Simulation summary

At the DFT-r2SCAN level, CaAg₂Si₂ [I4/mmm] shows an E_form of -0.30 eV per atom.
At the DFT-r2SCAN level, Sc₂C [P3̄m1] shows a flat-surface solar absorptance of 61 %, a negative of the ratio of the real to the imaginary part of the permittivity at 633 nm of 0.00, a reflectivity at 633 nm of 32 %, a visible light transmittance of a film 10 nm thick of 45 %, a ΔR between polarizations at 633 nm of 1 points and an intermediate-to-maximum principal plasma frequency ratio of 1.
As measured, PbI2 (P-3m1) has a static permittivity of 20.8 (at 0.5 to 1 MHz). At the DFT (LDA) level, PbI₂ [P3̄m1] shows a static dielectric constant ε0 of 16.9.
At the DFT-r2SCAN level, Eu₂H₃Cl [P3̄m1] shows a volume per atom of 15.8 Å³ per atom.
According to optB86b-vdW, KTlF2 [P4/mmm] has a density of 5.70 g/cm^3 and an energy relative to competing phases of 19 meV per atom.
At the DD-r2SCANH with spin-orbit coupling level, YAgO₂ [R3̄m] shows an Eg^dir − Eg (DD-r2SCANH) of 0.53 eV.
According to DFT-r2SCAN, NbZn₂Ga [P4₂/mmc] has an energy relative to competing phases of -25 meV per atom and an electronic density of states at the Fermi level N(EF) of 0.21 per eV per atom.
According to rev-vdW-DF2, CsCu2S2 [Pnnm] has a magnetic moment of 0.00 Bohr magnetons per atom.